First-principles data

We ran r²SCAN on Al2CuFe (space group I4/mmm) and found that its formation energy is -0.20 eV per atom. We ran r²SCAN on ReCoO4Cl (space group R3m) and found that its computed band gap is 1.61 eV. We ran r²SCAN on Na3As (space group Fm-3m) and found that its formation energy is -0.51 eV per atom. In experiments on Na3As (P63/mmc), the formation enthalpy is -217.7 kJ/mol. We ran r²SCAN on PtNiTi2 (space group Fm-3m) and found that its formation energy is -0.60 eV per atom.